Simulation summary

α-lithium orthoborate | HSE06 hybrid DFT | low-frequency dielectric constant: 6.8 [experiment: static permittivity 5 (ceramic, approximate value, microwave frequency)]
SrGa2O4 (strontium gallate) (P2_1/c, #14) | r2SCAN+rVV10 | low-frequency dielectric constant: 9.6 [experiment: static permittivity 9.2 (ceramic, microwave frequency, sintered at 1275 C)]
scheelite-type lead(II) molybdate | r2SCAN+rVV10 | low-frequency dielectric constant: 24.1 [experiment: static permittivity 40.6 (along c, 297.5 K)]
alpha-bismuth tantalate | HSE06 hybrid DFT | low-frequency dielectric constant: 49.3 [experiment: BiTaO4 (phase not stated): static permittivity 43.5 (ceramic, at microwave frequency)]
α-dibismuth trimolybdenum dodecaoxide | HSEsol | low-frequency dielectric constant: 23.5 [experiment: static permittivity 19 (ceramic, at microwave frequency)]
cubic Sc2O3 (Ia-3) | HSE06 hybrid DFT | low-frequency dielectric constant: 14.7 [experiment: static permittivity 14.5]
kotoite-type nickel orthoborate | HSE06 hybrid DFT | low-frequency dielectric constant: 7.4
alpha-niobium dioxide (I4_1/a, #88) | PBE+D3 | low-frequency dielectric constant: 43.1 [experiment: static permittivity 17.5 (low-temperature tetragonal, along c, 298 K, IR reflectance oscillator fit)]